Computed values

SnMgTm [I4/mmm] by r2SCAN -> bulk elastic modulus 64 GPa